Calculated properties

Ba2Rh4Ga2AsP (Amm2, orthorhombic) was studied in r2SCAN+D3(BJ)-ATM+SOC, where its ΔH_f equals -0.92 eV/atom.